DFT results

PET-OMAD-S (machine-learned potential) predicts that ZnCd$_{2}$Se$_{2}$Te (P3m1) has a shear modulus (Hill average) of 16.88 GPa, a Young's modulus (Hill average) of 45.54 GPa, an elastic constant C11 of 78.06 GPa, an elastic constant C12 of 38.67 GPa, an elastic constant C13 of 33.56 GPa and an elastic constant C33 of 83.84 GPa.